Formula, Symmetry, Method, Result
ScInN2, C2/m, WC, harmonic mean of the directional hole effective masses 0.535 mₑ
ordered Sn0.2Ge0.8, I-4m2, SevenNet-l3i5 (machine-learned potential), lowest optical-branch frequency at the BZ center (negative for an imaginary mode) 37.96 cm^-1
Al4CoNi2Ti, Pmmm, DFT-PBE, calculated energy band gap 0.00 eV
MgO4Sr, I422, PBEsol+D3, harmonic mean of the directional hole effective masses 1.380 mₑ